crystal; space group; case; functional; remark; result; experimental value
4H-SnS2; P63mc; sheet, 1 layer; revPBE+D3(BJ); -; conduction band minimum below the vacuum level 5.40 eV; SnS2 (P-3m1): electron affinity 4.16 eV (single crystal, 300 K, slight surface contamination, possible band bending, XPS and IPES)
TiGeSi; F222; zinc incorporated on the silicon sublattice, 1 in 12; DFT (PBEsol); -; ΔE_sub 0.99 eV; -
ordered Ge0.75Si0.25; P2/m; indium incorporated on the germanium sublattice (next to 3 Ge and 1 Si), 1 in 24; DFT-LDA; doubtful: it includes the strain energy of another functional's geometry; ΔE_sub 0.72 eV; -
HfSn4S10; C2/m; sheet, 1 layer; HSE06 hybrid DFT; doubtful: the k-mesh, or the interpolation on it, may be too coarse; conduction band minimum below the vacuum level 5.34 eV; -
ordered Mg0.5Zn0.5O; Cm; aluminum incorporated on the zinc sublattice (site 2 of 2), 25% Al; DFT (PBE); -; "cell parameter a 11.86 Å; b-axis lattice constant 3.304 Å; c-axis length 5.664 Å; average nearest-neighbor distance at the 4-coordinate dopant site 1.822 Å; relative change in mean atomic volume 0.025 %"; -
ZnCu6; R-3m; (11-20) surface plane, 6.4 Å film; DFT (PBEsol); -; density of states within about 0.2 eV of the Fermi energy 0.369 states/eV per atom; -
GaAlN2; R-3m; -; PET-OMAD-S (machine-learned potential); -; formation enthalpy -0.77 eV atom⁻¹; -
gold (Au); -; (001) surface plane, 4.1 Å film; rSCAN; -; density of states within about 0.2 eV of the Fermi energy 0.348 states/eV per atom; -
Sn3In4Au4Sb; Pm; -; DFT (PBEsol); -; formation enthalpy -0.18 eV atom⁻¹; -
W2MoCrN4; P3m1; neutral Cr-on-Mo antisite, 32-atom cell; DFT (PBE); doubtful; "mean outward displacement of first-shell atoms from the defect site -0.026 Å; largest host-atom relaxation distance 0.053 Å"; -
ordered SnGe0.5Si1.5N4; R3m; -; PET-MAD-S 1.6 (machine-learned potential); -; average volume per atom 10.1 Å3/atom; -
orthorhombic tin(II) selenide; Pnma; freestanding sheet, 2 layers; rev-vdW-DF2; -; "mean nearest-neighbor separation 2.743 Å; thickness t measured between outermost atomic centres 8.723 Å; average interlayer distance d 5.811 Å"; -
MnKP; P4/nmm; (100) surface plane, 3.8 Å film; DFT (PBE); not the ground state; E_vac − EF 3.29 eV; -
CuAu-type BiNa; -; (110) surface plane, 4.9 Å film; DFT (PBE); -; E_vac − EF 3.00 eV; -
CuAlTe2; I-42d; -; PET-OMat-S (machine-learned potential); -; formation enthalpy -0.34 eV atom⁻¹; -
ordered KCl0.5I0.5; R-3m; (11-20) surface plane, 9.1 Å film; DFT-LDA; -; γ_surf 0.28 J/m^2; -
Al7Te10; R32; neutral aluminum vacancy (site 1 of 3), 34-atom cell; DFT (PBEsol); -; "calculated widest DOS gap near the Fermi level EF 1.237 eV; calculated energy gap between occupied and unoccupied states 0.000 eV"; -
HfZrO4; I41/a; neutral Zr-on-Hf antisite, 24-atom cell; r2SCAN+rVV10; -; "calculated widest DOS gap near the Fermi level EF 4.774 eV; calculated energy gap between occupied and unoccupied states 4.774 eV"; -
PtPdSr; Imma; -; r2SCAN meta-GGA; -; average bond length from Pd to its 6 closest atoms 2.778 Å; -
ZnGeBr6; R3; freestanding sheet, 1 layer; optB86b-vdW; -; ionization potential 7.02 eV; -
Pb3S2Se; Immm; (010) surface, 6.0 Å film; DFT-LDA; -; ionization potential 4.60 eV; -
Zn3Mg3S5Se; P3m1; neutral zinc on the magnesium site (site 3 of 3), 36-atom cell, from the pure elements; PBE+D3(BJ); doubtful: it includes the strain energy of another functional's geometry; formation energy 1.33 eV; -
AgCuBr2; R3m; (11-20) surface plane, 6.1 Å film; DFT (PBEsol); -; ionization potential 5.54 eV; -
ordered W0.5Mo0.5O3; P4cc; vanadium incorporated on the tungsten sublattice, 1 in 4; r2SCAN meta-GGA; doubtful; cell spin magnetic moment 0.951 μB; -